We ran DFT (r2SCAN) on palladium replacing lithium in cesium lithium bismuth bromide (CsLi₂BiBr₆) (space group R-3) (1 in 6) and found that its total spin moment per cell is 1 μB and its largest single-site spin moment (m_max) is 0.720 μB.
When antimony replacing tellurium (next to 3 Cd and 1 Zn) in CdZn₄Se₂Te₃ (space group Cm) (1 in 9) is calculated with SOGGA (remark: doubtful: the moment doesn't fit the electron count, so bands are partly filled on this k-mesh), the total spin moment per cell is 0.556 μB and the largest single-site spin moment (m_max) is 0.099 μB.
We ran DFT (PBEsol) on tungsten replacing niobium in cesium niobium chloride (CsNbCl₆) (space group R-3m) (1 in 4) and found that its total spin moment per cell is 1 μB and its largest single-site spin moment (m_max) is 0.569 μB.
We ran DFT (PBEsol) on a neutral vacant lithium site in LiCoSO₄F (space group P-1) (32-atom cell) and found that its total spin moment per cell is 13 μB and its largest single-site spin moment (m_max) is 2.698 μB.
We ran hybrid DFT (HSE06) on a neutral zinc self-interstitial in cesium cadmium zinc arsenide (CsCdZn₃As₃) (space group Pmm2) (32-atom cell) (remark: doubtful) and found that its total spin moment per cell is 0.500 μB and its largest single-site spin moment (m_max) is 0.141 μB.
When aluminum replacing nickel in 2H-BaNiO₃ (1 in 6) is calculated with OFR2, the total spin moment per cell is 0.999 μB and the largest single-site spin moment (m_max) is 0.076 μB.
When zinc replacing aluminum in BaSr₂AlO₄F (space group I4/mcm) (1 in 4) is calculated with DFT (r2SCAN), the total spin moment per cell is 1 μB and the largest single-site spin moment (m_max) is 0.199 μB.
We ran DFT (LDA) on scandium replacing zinc (site 1 of 8) in zinc sulfide (ZnS) (space group P3m1) (1 in 24) (remark: doubtful: the moment doesn't fit the electron count, so bands are partly filled on this k-mesh) and found that its total spin moment per cell is 0.853 μB and its largest single-site spin moment (m_max) is 0.683 μB.